tetragonal Sc2Pt9Zn (P4/mmm) / DFT-r2SCAN / DOS at the Fermi level: 0.76 per eV per atom
orthorhombic SrTaO3 (Pnma) / DFT-r2SCAN / DOS at the Fermi level: 0.24 per eV per atom
cubic FeIr3 (Pm-3m) / DFT-r2SCAN / abs. cross section per particle volume (small sphere in water, 400–700 nm): 7.2 μm²/μm³ / abs. cross section per particle volume (small sphere in water, 700–1350 nm): 2.1 μm²/μm³
hexagonal LaIrGe (P6_3/mmc) / DFT-r2SCAN / real part of the dielectric constant at a wavelength of 633 nm: -0.60 / imaginary part of the dielectric constant at a wavelength of 633 nm: 14
monoclinic K5TeO6 (C2/m) / DFT-r2SCAN / total magnetic moment per atom: 0.1 μB/atom
trigonal AgAsF6 (P-31c) / r2SCAN shifted to the HSE06 gap / E_onset (direct absorption, α = 1/μm): 4.90 eV / computed absorption onset energy minus bandgap: 0.45 eV / E_onset (direct absorption, α = 10/μm): 6.10 eV / direct contribution to the absorption coefficient at 589 nm: 0.00 per μm / ideal solar cell efficiency for a 0.5 μm thick absorber with direct absorption only: 0.0 %
Sc2Pt6B (R-3m) / DFT-r2SCAN / mean Bader effective charge QB of Sc: 1.77 e / mean Bader effective charge QB of Pt: -0.66 e / mean Bader effective charge QB of B: 0.45 e
triclinic C8H15NO2 (P-1) / r2SCAN+rVV10 / elastic stiffness C11: 38.7 GPa / elastic stiffness C12: 10.4 GPa / elastic stiffness C13: 13.0 GPa / elastic stiffness C22: 36.5 GPa / elastic stiffness C23: 6.2 GPa / elastic stiffness C33: 28.2 GPa
tetragonal BaRhGe3 (I4mm) / DFT-r2SCAN / bulk modulus B0: 85 GPa
tetragonal Ti2Ni2Ga (P4_2/mnm) / DFT-r2SCAN / DOS at the Fermi level: 0.68 per eV per atom
Rb3Sr2NpTe6 (C2/m) / r2SCAN+rVV10 / distance to the convex hull: 67 meV/atom / cohesive energy Ec: 3.63 eV atom⁻¹ / crystal density: 4.97 g/cm^3
Ti4Pt3Cu4 (Immm) / DFT-r2SCAN / dNN(Ti–Cu): 2.57 Å / dNN(Ti–Pt): 2.68 Å